ε-CoSi was studied in PBEsol, where its unit-cell edge length a equals 4.385 Å. Experimentally, CoSi (P213) has a = 4.45 Å (cP8). A two-dimensional structure of ordered MoTe1.5S0.5 in No. 8 (1 monolayer) was studied in r2SCAN (remark: doubtful), where its IP equals 4.86 eV. Within r2SCAN+D3(BJ), the Ga2Li3(0001) surface in No. 166 (film thickness 18.4 Å) is found to have an E_vac − E_F of 4.42 eV. In5AlN6 in P3m1 was studied in PBEsol0, where its calculated largest gap near E_F equals 1.719 eV and its calculated energy gap between occupied and unoccupied states equals 1.719 eV. The (100) surface of Ni2GeSi in Pmn21 (3.4 Å film) was studied in RPBE, where its E_vac − E_F equals 4.50 eV. A two-dimensional structure of WSSe in No. 160 (N = 4 layers) was studied in PBE+D3(BJ), where its energy of cleavage equals 0.67 J/m2. Within PBE, the beta-Co(111) surface (film thickness 10.0 Å) is found to have a net magnetization of 1.63 μB per atom. Within PBE, a sheet of Co2I3Cl is found to have an average nearest-neighbor distance ⟨d_NN⟩ of 2.633 Å, an out-of-plane distance between the outermost atoms of 3.208 Å, a unit-cell edge length a of 3.921 Å, a b of 6.779 Å, an average distance from Cl to its 3 nearest neighbors of 2.510 Å and an average distance from I to its 3 nearest neighbors of 2.776 Å. The (001) surface of CuAuSn in I4/mmm (6.4 Å film) was studied in PBE, where its γ_surf equals 0.56 J/m2. Ti3WSe5Te2S in No. 156 was studied in rVV10, where its density equals 6.011 g/cm^3, its average nearest-neighbor distance ⟨d_NN⟩ equals 2.626 Å, its unit-cell edge length a equals 3.490 Å, its length of lattice vector c equals 26.44 Å, its average distance from Te to its 3 nearest neighbors equals 2.781 Å and its average distance from S to its 3 nearest neighbors equals 2.499 Å. A (110) slab of stishovite (SiO2) in No. 136 (film thickness 9.0 Å) was studied in PBE+D3(BJ) (remark: doubtful: it includes the strain energy of another functional's geometry), where its γ_surf equals 1.63 J/m2. Experiment gives SiO2 (amorphous) a mean surface energy of 0.259 J/m² (296 K, heat of solution). the ordered Ta0.25Nb0.75N(100) surface in No. 44 (film thickness 7.4 Å) was studied in PBE (remark: doubtful: it includes the strain energy of another functional's geometry), where its γ_surf equals 2.70 J/m2.